Simulation summary

A substitutional indium impurity at the gallium site complexed with a substitutional fluorine impurity at the nitrogen site in wurtzite GaN (charge +1, spin 1/2, about Cs symmetry, nucleus: Ga with 4 N at 1.93 to 1.95 Å, 3.26 Å from the atom with the most spin, mean of 2 alike) was studied in DD-PBE0 on HSE06 geometries (remark: this charge is never the stable one; the sign means little, as η is near 1), where its quadrupole coupling eQVzz/h of ⁶⁹Ga equals 3.71 MHz.
A substitutional rhenium impurity at the gallium site in beta-Ga2O3 (charge +2, spin 1, on the Ga site with 6 O at a mean 2.00 Å, about C1 symmetry, nucleus: Ga with 4 O at 1.82 to 1.87 Å, 3.4 Å from the atom with the most spin) was studied in PBEsol on HSE06 geometries, where its quadrupole coupling eQVzz/h of ⁶⁹Ga equals 20.2 MHz and its net spin on the atom (in its Voronoi cell) equals 0.009 electrons.